Simulation summary

At the r²SCAN+rVV10 level, the reaction Mo(CO)6 → Mo(CO)5* + CO on chlorinated monoclinic HfO2(-111) slab with a terminal Cl density of 2.3 nm⁻² and a bridging Cl density of 6.9 nm⁻² (1.31 nm² cell) (remark: this method missed its lab check on barriers; includes the strain of a crowded layer) shows an energy barrier with respect to the adsorbed state of 1.48 eV and a transition-state energy relative to the separated reactants of 1.00 eV.